{"compound": "Co2Pd3", "space_group": "R-3m", "method": "SevenNet-l3i5 (machine-learned potential)", "remark": "without LO-TO splitting", "highest zone-center phonon frequency [cm⁻¹]": 287}